Ca2VO3 (Immm), +1.6% uniaxial strain along [010] | DFT-HSE06 | calculated band gap 3.55 eV
Pt6CaB2 (P6/mmm) | SevenNet-0 (machine-learned potential) | formation energy -0.54 eV per atom
MgAsO3 (R-3) | DFT (LDA) (remark: doubtful: it includes the strain energy of another functional's geometry) | formation energy -2.07 eV per atom
Al3GaN3As (P3m1) | r2SCAN+rVV10 | volume 13.6 Å³ per atom